DFT results

crystal	space group	case	functional	remark	result
alpha-quartz silicon dioxide	-	interstitial K atom neighboring a C-on-O substitution, charge -1, atom: C with 3 Si at 1.75 to 1.76 Å, part of the defect	HSE06 ΔSCF on r2SCAN geometries	such values missed their lab check	core-level C 1s binding-energy shift (relative to C on Si's site at charge 0) -11.53 eV
bare monoclinic-phase HfO2 (-111) substrate	-	C atom (bonded to 3 H and C; one of 2 alike) of intact adsorbed AlMe2(OiPr), coverage 0.76 per nm²	HSE06 ΔSCF on r2SCAN+rVV10 geometries	not checked against measurements	core-level C 1s binding-energy shift (relative to C bonded to 3 H and C in gaseous AlMe2(OiPr)) -0.36 eV
Ru(0001), with a quarter layer of O in hcp hollows (2×2)	-	C atom (in C2H5; bonded to 3 H and C) of reacted ZnEt2 (split into C2H5Zn (on Ru) and C2H5 (on Ru)), coverage 0.57 per nm²	PBEsol ΔSCF on r2SCAN+rVV10 geometries	not checked against measurements; other products may be lower	core-level C 1s binding-energy shift (relative to C bonded to 3 H and C in gaseous ZnEt2, after adding the adsorbate-free surface's work function) -0.76 eV
zinc-blende GaAs	F-43m	C on As's site next to interstitial Li, charge 0, atom: C with 4 Ga at 2.08 to 2.10 Å and 1 Li at 2.21 Å, part of the defect	PBEsol ΔSCF on r2SCAN geometries	such values missed their lab check; one k-point can split like atoms by about 0.3 eV	core-level C 1s binding-energy shift (relative to C on As's site at charge -1) 0.44 eV
bare β-Si3N4(10-10)	-	C atom (bonded to O, and to 2 N of the surface) of intact adsorbed CO, coverage 0.76 per nm²	r2SCAN ΔSCF on r2SCAN+rVV10 geometries	not checked against measurements; a bond of the surface opens; less sure, as electrons probably drifted into a level that the hole pulls down	core-level C 1s binding-energy shift (relative to C bonded to O in gaseous CO) -2.61 eV; final-state (screening) part of the C 1s shift (relative to C bonded to O in gaseous CO) -4.55 eV
adsorbate-free Mo (110) facet	-	C atom (in C10H24N3W; bonded to N and 3 C; one of 2 alike) of reacted W(NtBu)2(NMe2)2 (split into C10H24N3W (on Mo) and C2H6N (on Mo)), coverage 0.65 per nm²	PBEsol ΔSCF on r2SCAN+rVV10 geometries	not checked against measurements; other products may be lower	core-level C 1s binding-energy shift (relative to C bonded to N and 3 C in gaseous W(NtBu)2(NMe2)2, after adding the adsorbate-free surface's work function) -0.19 eV